First-principles data

Calculations on ordered YAgSTe0.5Se0.5 (P1) with r²SCAN+rVV10 yield a m_e* of 0.43 m_e.

Calculations on Ag2WSe4 (I-42m) with r²SCAN+rVV10 yield a m_e* of 1.23 m_e.